[PET-OMat-S (machine-learned potential)] Pb5C3Ge2 (space group R3m, rhombohedral), 2 GPa: V/N = 23.1 Å3/atom
[MACE-MPA-0 (machine-learned potential)] ZnMnC2O6 (space group R-3, rhombohedral): Hill-averaged shear modulus G_H = 43.29 GPa, VRH-averaged elastic modulus E = 114.5 GPa, C11 = 193.7 GPa, C12 = 89.35 GPa, C13 = 65.47 GPa, C33 = 152.6 GPa